Computed values

compound, space group, case, experimental value, theory, remark, result
antimony sulfide bromide (SbSBr), Pnma, "Pb dopant on a Sb site, 12.5% Pb doping", "undoped SbSBr (Pnma): optical gap = 2.2 eV (approximate, light absorption)", HSE06+D3(BJ), -, theoretical maximum gap around the Fermi energy 2.033 eV; theoretical gap between the highest occupied and lowest unoccupied levels 0.000 eV; M_tot per cell 0.994 μ_B; largest atomic spin magnetic moment 0.142 μ_B
GeSi2, Cm, "As dopant on a Si site (site 8 of 8), site fraction 1/16", -, GFN1-xTB (tight binding), -, theoretical maximum gap around the Fermi energy 0.269 eV; theoretical gap between the highest occupied and lowest unoccupied levels 0.000 eV
ScAl3O6, Cm, "neutral O vacancy (next to 1 Al and 2 Sc), 30-atom cell", -, HSE06, doubtful, theoretical maximum gap around the Fermi energy 2.445 eV
thortveitite (scandium pyrosilicate), C2/m, "neutral vacant Sc site, calculated in a cell of 33 atoms", -, HSE06, -, theoretical maximum gap around the Fermi energy 4.928 eV; theoretical gap between the highest occupied and lowest unoccupied levels 0.653 eV; M_tot per cell 3 μ_B; largest atomic spin magnetic moment 0.523 μ_B
InGaS2, P-6m2, "neutral vacant In site, calculated in a cell of 32 atoms", -, PBE+D3(BJ), "doubtful: the moment doesn't fit the electron count, so bands are partly filled on this k-mesh", theoretical maximum gap around the Fermi energy 1.011 eV; theoretical gap between the highest occupied and lowest unoccupied levels 0.000 eV
beta-trisilicon tetranitride, P63/m, "neutral vacant Si site, calculated in a cell of 28 atoms", undoped Si3N4 (amorphous): band gap = 5.0 eV (stoichiometric), PBE, -, theoretical maximum gap around the Fermi energy 3.407 eV; theoretical gap between the highest occupied and lowest unoccupied levels 0.000 eV
Ba2MnO3, C2/c, "Cr dopant on a Mn site, site fraction 1/4", -, BLYP, not the ground state, theoretical maximum gap around the Fermi energy 0.366 eV; theoretical gap between the highest occupied and lowest unoccupied levels 0.366 eV
Al4PAs3, Amm2, "neutral vacant As site (site 2 of 2), calculated in a cell of 32 atoms", -, HSE06, -, theoretical maximum gap around the Fermi energy 0.933 eV; theoretical gap between the highest occupied and lowest unoccupied levels 0.238 eV; M_tot per cell 1 μ_B; largest atomic spin magnetic moment 0.073 μ_B